{"formula": "Cs2LiAg3Cl4I2", "sg": "P1, #1", "xc": "hybrid DFT (HSE06)", "remark": "doubtful: it includes the strain energy of another functional's geometry", "enthalpy of mixing ΔH_mix from the P21/m end members CsLi2Cl2I and CsAg2Cl2I [meV per atom]": -0.899}